Simulation summary

1. low-cristobalite SiO₂(101) (single-silanol coverage: 4.9 nm⁻²), band of the bend of OH bonded to Si (mixed with the Si-O stretch of OH bonded to Si; the 3rd highest in wavenumber of 3 such; 2 modes per cell) at the reacting site after the step O-H* + Si(nPr)(OMe)3 → O-Si(OMe)3* + C3H8, 1.6 nm² cell: r2SCAN+rVV10 (remark: not checked against measurements; the product may have lower forms) IR band intensity per simulation cell (electric field along the surface normal) 150 km/mol
2. monoclinic HfO₂, Ta–Si defect pair (Ta_Hf–Si_Hf), charge 0, spin 1/2, about C1 symmetry, nucleus: Hf with 7 O at 2.04 to 2.24 Å, 3.46 Å from the atom with the most spin: r2SCAN on HSE06 geometries local spin population from Voronoi analysis 0.011 electrons